Simulation summary

Compound  System  Theory  Mn–Br bond length [angstrom]  min. Mn–water bond length [angstrom]  Longest Mn–OH2 bond length [angstrom]
aqueous species MnBr(H2O)5⁺  octahedral, sextet  B3LYP-D4/C-PCM with no outer waters  2.588  2.236  2.254